r2SCAN predicts that the (110) surface of Cu2SiS3 [Cmc21] (5.4 Å film) has a calculated energy gap of 1.0 eV. In the lab, bulk Cu2SiS3 (phase not stated) shows a band gap of 2.56 eV.